DFT results

* tetragonal LaAg6Al2 (space group P4/mmm): DFT-r2SCAN R(450 nm) 65 %, R(550 nm) 67 %, R(633 nm) 69 %, R(650 nm) 69 %
* rhombohedral Ag6ZnIn (space group R-3): DFT-r2SCAN R(450 nm) 78 %, R(550 nm) 77 %, R(633 nm) 80 %, R(650 nm) 81 %
* tetragonal La2Pt4AuSn3 (space group P-4m2): DFT-r2SCAN R(450 nm) 40 %, R(550 nm) 52 %, R(633 nm) 49 %, R(650 nm) 50 %
* V2Ru5P (space group Pbam): DFT-r2SCAN R(450 nm) 65 %, R(550 nm) 63 %, R(633 nm) 64 %, R(650 nm) 64 %
* tetragonal ZrTaFeRu (space group P4mm): DFT-r2SCAN R(450 nm) 52 %, R(550 nm) 54 %, R(633 nm) 53 %, R(650 nm) 53 %
* tetragonal CaZn2Al6 (space group P4/mmm): DFT-r2SCAN R(450 nm) 78 %, R(550 nm) 76 %, R(633 nm) 78 %, R(650 nm) 78 %
* orthorhombic CaTi2N3 (space group Immm): DFT-r2SCAN R(450 nm) 27 %, R(550 nm) 26 %, R(633 nm) 26 %, R(650 nm) 26 %
* rhombohedral tantalum disulphide (space group R-3m): r2SCAN+rVV10 R(450 nm) 21 %, R(550 nm) 44 %, R(633 nm) 47 %, R(650 nm) 47 %
* monoclinic CaPt2InSn (space group P2_1/m): DFT-r2SCAN R(450 nm) 52 %, R(550 nm) 64 %, R(633 nm) 67 %, R(650 nm) 68 %
* cubic SrCaPtAg (space group F-43m): DFT-r2SCAN R(450 nm) 45 %, R(550 nm) 57 %, R(633 nm) 60 %, R(650 nm) 60 %
* tetragonal MgPd6Sn (space group P4/mmm): DFT-r2SCAN R(450 nm) 58 %, R(550 nm) 65 %, R(633 nm) 64 %, R(650 nm) 63 %
* monoclinic Y4Pd3Pt (space group Pm): DFT-r2SCAN R(450 nm) 45 %, R(550 nm) 47 %, R(633 nm) 51 %, R(650 nm) 51 %
* monoclinic Sc6GeAs3P2 (space group C2/m): DFT-r2SCAN R(450 nm) 39 %, R(550 nm) 40 %, R(633 nm) 39 %, R(650 nm) 38 %
* orthorhombic Cu4AuGa (space group Pmmn): DFT-r2SCAN R(450 nm) 53 %, R(550 nm) 61 %, R(633 nm) 80 %, R(650 nm) 83 %
* B2 ScAl (space group Pm-3m): DFT-r2SCAN R(450 nm) 55 %, R(550 nm) 61 %, R(633 nm) 62 %, R(650 nm) 62 %
* Sc6Ni2Si (space group Immm): DFT-r2SCAN R(450 nm) 48 %, R(550 nm) 52 %, R(633 nm) 52 %, R(650 nm) 53 %
* rhombohedral PtSe (space group R-3m): r2SCAN+rVV10 R(450 nm) 61 %, R(550 nm) 57 %, R(633 nm) 49 %, R(650 nm) 48 %
* tetragonal FeRuP (space group P4/nmm): DFT-r2SCAN R(450 nm) 58 %, R(550 nm) 59 %, R(633 nm) 56 %, R(650 nm) 56 %
* orthorhombic TaMoRhPt (space group Pmmm): DFT-r2SCAN R(450 nm) 60 %, R(550 nm) 62 %, R(633 nm) 58 %, R(650 nm) 58 %
* trigonal Mg3Pt2 (space group P-3m1): DFT-r2SCAN R(450 nm) 61 %, R(550 nm) 58 %, R(633 nm) 60 %, R(650 nm) 61 %
* orthorhombic Sc6Ni2Ge (space group Immm): DFT-r2SCAN R(450 nm) 47 %, R(550 nm) 51 %, R(633 nm) 51 %, R(650 nm) 52 %
* monoclinic Ca3AuZn3 (space group C2/m): DFT-r2SCAN R(450 nm) 60 %, R(550 nm) 64 %, R(633 nm) 70 %, R(650 nm) 72 %
* Sc2MgNi2 (space group Immm): DFT-r2SCAN R(450 nm) 49 %, R(550 nm) 51 %, R(633 nm) 56 %, R(650 nm) 55 %
* monoclinic Mg8RhGe2 (space group C2/m): DFT-r2SCAN R(450 nm) 63 %, R(550 nm) 59 %, R(633 nm) 59 %, R(650 nm) 59 %
* tetragonal HfTa3Mn4 (space group P4/mmm): DFT-r2SCAN R(450 nm) 59 %, R(550 nm) 57 %, R(633 nm) 57 %, R(650 nm) 56 %
* orthorhombic SrAu5In2 (space group Immm): DFT-r2SCAN R(450 nm) 69 %, R(550 nm) 70 %, R(633 nm) 70 %, R(650 nm) 70 %
* trigonal LaPt2ZnGa2 (space group P-3m1): DFT-r2SCAN R(450 nm) 41 %, R(550 nm) 48 %, R(633 nm) 56 %, R(650 nm) 59 %
* tetragonal Pt5InAs (space group P4/mmm): DFT-r2SCAN R(450 nm) 59 %, R(550 nm) 64 %, R(633 nm) 63 %, R(650 nm) 63 %
* orthorhombic La2GeBi (space group Cmcm): r2SCAN+rVV10 R(450 nm) 42 %, R(550 nm) 41 %, R(633 nm) 42 %, R(650 nm) 43 %
* orthorhombic Ho3CrB7 (space group Cmcm): DFT-r2SCAN R(450 nm) 40 %, R(550 nm) 43 %, R(633 nm) 42 %, R(650 nm) 43 %
* tetragonal CaPd8Zn4 (space group I4/mmm): DFT-r2SCAN R(450 nm) 52 %, R(550 nm) 55 %, R(633 nm) 59 %, R(650 nm) 59 %
* tetragonal ScNiRhSi2 (space group I-4m2): DFT-r2SCAN R(450 nm) 43 %, R(550 nm) 51 %, R(633 nm) 57 %, R(650 nm) 57 %